1. magnesium sulphide in P6$_{3}$mc: PBEsol ρ$_{calc}$ 2.077 g/cm^3, mean nearest-neighbour distance 2.445 Å, a-axis length 4.003 Å, unit cell dimension c 19.48 Å, ⟨d⟩ from the Mg site to its 4 NNs 2.446 Å; vs measured: MgS (Fm-3m): density 2.68 g/cm³ (pycnometry)
2. MgSc$_{2}$SiO$_{6}$ in R$\bar{3}$: OFR2 (remark: doubtful) harmonic mean of the directional hole effective masses 1.103 m₀
3. Cu$_{3}$CS$_{4}$ in I$\bar{4}$2m, +1% uniaxial deformation along [001]: HSE06 strain energy per atom 0.381 meV per atom, uniaxial tensile stress (negative in compression) 0.676 GPa
4. C$_{3}$H$_{6}$NSb in C2/c: HSE06+D3(BJ) theoretical minimum direct band gap 4.495 eV